Simulation summary

## (110)-oriented Ba2CdAsBi surface (Cmc2_1, No. 36), 4.6 Å thick film
DFT-LDA results
remark: doubtful: it includes the strain energy of another functional's geometry
surface energy γ: 0.68 J/m^2

## (100)-oriented Bi2Se2Te surface (Immm, No. 71), 10.6 Å thick film
HSE06 hybrid DFT results
surface energy γ: 0.38 J/m^2

## (100)-oriented MoIr2Co surface (I4/mmm, No. 139), 3.8 Å thick film
r2SCAN+rVV10 results
remark: doubtful: it includes the strain energy of another functional's geometry
surface energy γ: 3.47 J/m^2

## (110)-oriented ordered GaP0.5As0.5 surface (Pca2_1, No. 29), 9.6 Å thick film
r2SCAN meta-GGA results
surface energy γ: 0.79 J/m^2